{"compound": "monoclinic YGa₂AlN₄", "space_group": "P2/m", "method": "LDA", "mean Ga-site bond distance (CN = 6) [Å]": 2.154}
{"compound": "orthorhombic Sr₂ZrTiO₆", "space_group": "Pmm2", "method": "HSE06", "computed lowest direct bandgap [eV]": 4.431}